Computed values

crystal	symmetry	case	method	ionization energy [eV]
FrLuS₂	P6₃/mmc, #194	(11-20)-oriented surface, 6.0 Å thin film	r2SCAN	3.88